Calculated properties

G0W0@ωB97X-D3(BJ)//ωB97X-D3(BJ) gives gaseous Zr(OiPr)4 (name: tetraisopropoxozirconium) (remark: not checked against measurements) a vertical ionization energy from occupied level 1 (counted from the HOMO, degenerate levels as one) of 9.6 eV, a vertical ionization energy from occupied level 2 (counted from the HOMO, degenerate levels as one) of 10.1 eV, a vertical ionization energy from occupied level 3 (counted from the HOMO, degenerate levels as one) of 10.3 eV, a vertical ionization energy from occupied level 4 (counted from the HOMO, degenerate levels as one) of 10.7 eV, a vertical ionization energy from occupied level 5 (counted from the HOMO, degenerate levels as one) of 12.6 eV and a vertical ionization energy from occupied level 6 (counted from the HOMO, degenerate levels as one) of 12.8 eV.
G0W0@ωB97X-D3(BJ)//ωB97X-D3(BJ) gives gaseous B(allyl)Cl2 (name: (allyl)dichloroborane) a vertical ionization energy from occupied level 1 (counted from the HOMO, degenerate levels as one) of 10.0 eV, a vertical ionization energy from occupied level 2 (counted from the HOMO, degenerate levels as one) of 11.7 eV, a vertical ionization energy from occupied level 3 (counted from the HOMO, degenerate levels as one) of 11.9 eV, a vertical ionization energy from occupied level 4 (counted from the HOMO, degenerate levels as one) of 12.2 eV, a vertical ionization energy from occupied level 5 (counted from the HOMO, degenerate levels as one) of 12.8 eV and a vertical ionization energy from occupied level 6 (counted from the HOMO, degenerate levels as one) of 13.0 eV.
G0W0@ωB97X-D3(BJ)//ωB97X-D3(BJ) gives gaseous PhCF3 (name: trifluoromethylbenzene) a vertical ionization energy from occupied level 1 (counted from the HOMO, degenerate levels as one) of 9.9 eV, a vertical ionization energy from occupied level 2 (counted from the HOMO, degenerate levels as one) of 12.8 eV, a vertical ionization energy from occupied level 3 (counted from the HOMO, degenerate levels as one) of 12.9 eV, a vertical ionization energy from occupied level 4 (counted from the HOMO, degenerate levels as one) of 13.2 eV, a vertical ionization energy from occupied level 5 (counted from the HOMO, degenerate levels as one) of 14.4 eV and a vertical ionization energy from occupied level 6 (counted from the HOMO, degenerate levels as one) of 15.0 eV.
G0W0@ωB97X-D3(BJ)//ωB97X-D3(BJ) gives gaseous FeS (name: iron monosulfide) (remark: not checked against measurements) a vertical ionization energy from occupied level 1 (counted from the HOMO, degenerate levels as one) of 8.3 eV, a vertical ionization energy from occupied level 2 (counted from the HOMO, degenerate levels as one) of 8.5 eV, a vertical ionization energy from occupied level 3 (counted from the HOMO, degenerate levels as one) of 8.6 eV, a vertical ionization energy from occupied level 4 (counted from the HOMO, degenerate levels as one) of 9.4 eV, a vertical ionization energy from occupied level 5 (counted from the HOMO, degenerate levels as one) of 9.9 eV and a vertical ionization energy from occupied level 6 (counted from the HOMO, degenerate levels as one) of 10.9 eV.
G0W0@ωB97X-D3(BJ)//ωB97X-D3(BJ) predicts that gaseous PbH2 (name: lead dihydride) has a vertical ionization energy from occupied level 1 (counted from the HOMO, degenerate levels as one) of 9.0 eV.